a-InGaZnO₄ cooled at a rate of 3 × 10¹² K/s, O atom (bonded to 2 Ga and 2 Zn at 1.87 to 2.07 Å), defect-free, quenched sample 4 / LAK on r2SCAN geometries (remark: such values missed their lab check; a learned potential made the glass) / quadrupole coupling C_Q of ¹⁷O 2.86 MHz